We ran DD-PBE0 on HSE06 geometries on a Ru_Al center in alpha-alumina (charge +1, spin 1, about C1 symmetry, nucleus: O with 3 Al at 1.85 to 2.00 Å and 1 Ru at 1.96 Å, 1.96 Å from the atom with the most spin) and found that its isotropic part of the ¹⁷O hyperfine tensor is -3.79 MHz, its ¹⁷O dipolar hyperfine coupling T (A∥ = a_iso + 2T) is -6.13 MHz, its ¹⁷O quadrupole coupling constant is -3.79 MHz and its local spin population from Voronoi analysis is 0.060 electrons.
We ran HSE06-D3(BJ)//r2SCAN+rVV10 with a CCSD(T) cluster correction on the reaction N-Ti(NMe2)3* + NH3 + NH3 → N-Ti(NH2)(NMe2)2* + HNMe2 + NH3 (co-reactant's ligand exchange; following N-H* + Ti(NMe2)4 → N-Ti(NMe2)3* + HNMe2; the grafted Ti is bonded to one NH of the surface) on (0001) face of β-Si3N4 bearing 6.0 NH2 and 6.0 NH per 100 Å² (lateral cell size 1.50 nm²) (remark: r2SCAN+rVV10 missed its lab check on barriers) and found that its E_a (from the adsorbed state) is 1.00 eV, its TS energy relative to isolated reactants is 0.32 eV, its backward activation energy from the adsorbed product complex is 0.62 eV and its overall barrier height including desorption, max(E_j − E_i) over all states i and later states j is 1.00 eV.
We ran r2SCAN+rVV10//rev-vdW-DF2 on the elementary step NH3* → NH2* + H* on PF3-covered Mo(110) with 3.6 preadsorbed PF3 per nm² (lateral cell area: 1.12 nm²) (remark: not checked against measurements) and found that its reaction energy relative to isolated adsorbed species, without coadsorbate interactions is -0.60 eV.
When the reaction WOF4* → WOF3* + F* on Si-terminated tetragonal WSi2(112) precovered with 3.2 N(CH3)2 per nm² (lateral cell area: 1.24 nm²) is calculated with rev-vdW-DF2 (remark: this method missed its lab check on clean surfaces' barriers; any barrier to entering the layer is left out; DFT didn't follow the whole path), the apparent activation barrier, referenced to the gas-phase reactant is -0.17 eV.